W(110) (clean surface), N atom (bonded to 2 C and Zr) of intact adsorbed Zr(NMe2)4, coverage 0.88 per nm² by r2SCAN on r2SCAN+rVV10 geometries (remark: at best metastable, as a reacted form is lower; the hole is probably overscreened in this small cell; a charge-transfer final state, so the main line may lie higher) → Bader charge of N (with the core hole, counting its charge) -1.20 e, adsorbate's gain of Bader electrons with the core hole (which overstates the charge transfer) 0.77
hydroxylated monoclinic ZrO2(001), with 7.5 bridging OH per nm², N atom (in C7H12HfNO; bonded to 2 C and Hf; accepting an H bond from O) of the adsorbed product of the step O-Hf(C5H5)(NMe2)2* + H2O → O-Hf(C5H5)(NMe2)(OH)* + HNMe2 (earlier: HfCp(NMe2)3 binds at O-H and loses NMe2 as HNMe2), coverage 0.93 per nm² by r2SCAN on r2SCAN+rVV10 geometries (remark: the product may have lower forms) → Bader charge of N (ground state) -1.28 e, Bader charge of N (with the core hole, counting its charge) -1.20 e, adsorbate's gain of Bader electrons with the core hole (which overstates the charge transfer) 0.20
monoclinic ZrO2(010) between TiN(001) electrodes with 5.5 more O per nm², N atom (bonded to 4 Ti at 1.99 to 2.19 Å; 3.6 Å from the defect's centre; in the electrode's outer plane) at interstitial O (2.5 Å into the monoclinic ZrO2(010) from the electrode's outer plane) in a stack by DFT (r2SCAN) (remark: one small model of the interface; includes a wider rearrangement of the stack; atoms move off their sites) → Bader charge of N (ground state) -1.59 e
h-BN (space group P63/mmc), Al on B's site next to C on B's site, at the measured lattice, charge +1 by DFT (r2SCAN) → Bader charge of N (one atom 0.8 Å from the defect's centre) -1.85 e, Bader charge of N (one atom 1.9 Å from the defect's centre) -1.80 e, Bader charge of N (one atom 2.1 Å from the defect's centre) -2.24 e, Bader charge of B (one atom 2.2 Å from the defect's centre) 2.22 e, Bader charge of B (one atom 2.3 Å from the defect's centre) 2.21 e, Bader charge of N (one atom 2.6 Å from the defect's centre) -1.83 e